PBE predicts that Sr2HfTiO6 in P4mm has an energy relative to the P4/mmm structure of -0.18 meV/atom.
r2SCAN gives iron disilicide in #225 (remark: doubtful: it includes the strain energy of another functional's geometry) an energy relative to the P4/mmm structure of 117.7 meV/atom.
SevenNet-0 (machine-learned potential) predicts that ordered BaZr0.5Ti0.5O3 in #225 has an energy relative to the P4/mmm structure of -17.55 meV/atom.
SevenNet-l3i5 (machine-learned potential) gives ordered Ba0.5Ca0.5ZrO3 in #65 an energy relative to the P4/mmm structure of -17.95 meV/atom.
PBE gives Sr2PbTiO6 in #87 (remark: doubtful: it includes the strain energy of another functional's geometry) an energy relative to the P4/mmm structure of -71.70 meV/atom.
SevenNet-l3i5 (machine-learned potential) gives Sr2SnTiO6 in Fm-3m an energy relative to the P4/mmm structure of -8.53 meV/atom.
LDA predicts that LiCuH2 in #166 (started as C2/m) (remark: doubtful: it includes the strain energy of another functional's geometry) has an energy relative to the P4/mmm structure of 53.40 meV/atom.
LDA predicts that CuCl2 in Fm-3m (remark: doubtful: it includes the strain energy of another functional's geometry) has an energy relative to the P4/mmm structure of 189.1 meV/atom.
MACE-MPA-0 (machine-learned potential) predicts that TiW in Cmmm has an energy relative to the P4/mmm structure of -192.5 meV/atom.
AM05 predicts that Sr2HfMnO6 in #87 (remark: doubtful: it includes the strain energy of another functional's geometry) has an energy relative to the P4/mmm structure of -63.83 meV/atom.
revPBE gives ordered CaZr0.5Ti0.5O3 in #225 (remark: doubtful: it includes the strain energy of another functional's geometry) an energy relative to the P4/mmm structure of -14.74 meV/atom.
rev-vdW-DF2 gives TaRu in #123 (started as Cmmm) (remark: doubtful: it includes the strain energy of another functional's geometry) an energy relative to the P4/mmm structure of 1.00 meV/atom.
PBE gives NaBiS2 in Fdd2 an energy relative to the P4/mmm structure of -76.79 meV/atom.
MACE-MPA-0 (machine-learned potential) gives Sr2ZrNbO6 in #87 an energy relative to the P4/mmm structure of -24.23 meV/atom.
TPSS predicts that ordered CdS0.5Se0.5 in #166 has an energy relative to the P4/mmm structure of -7.43 meV/atom.
WC gives AgZn in P4/mmm (started as Cmmm) (remark: doubtful: it includes the strain energy of another functional's geometry) an energy relative to the P4/mmm structure of 0.35 meV/atom.
r2SCAN gives sodium lanthanum titanate in #225 an energy relative to the P4/mmm structure of 34.61 meV/atom.
PBEsol gives Pb2ZrTiO6 in P4mm an energy relative to the P4/mmm structure of -41.98 meV/atom.
LDA predicts that RuPd in #166 (remark: doubtful: it includes the strain energy of another functional's geometry) has an energy relative to the P4/mmm structure of -47.00 meV/atom.
EAM (force field) gives CoPt in #221 an energy relative to the P4/mmm structure of 43.47 meV/atom.
r2SCAN predicts that PbSn in R-3m (started as R3m) has an energy relative to the P4/mmm structure of -0.14 meV/atom.
WC predicts that bismuth antimonide in #225 (remark: doubtful: it includes the strain energy of another functional's geometry) has an energy relative to the P4/mmm structure of -18.88 meV/atom.
MACE-MPA-0 (machine-learned potential) predicts that Sr2ZrTiO6 in Pmm2 has an energy relative to the P4/mmm structure of -0.87 meV/atom.
GFN1-xTB (tight binding) predicts that rock-salt indium monoarsenide has an energy relative to the P4/mmm structure of -453.5 meV/atom.